We ran PET-OMAD-S (machine-learned potential) on HfZrTa2NbC5 in Imm2 (-3% biaxial strain in the (001) plane) and found that its average volume per atom is 11.0 Å^3/atom. We ran r2SCAN+SOC on ScTi2N3 in P-3m1 and found that its average volume per atom is 10.0 Å^3/atom.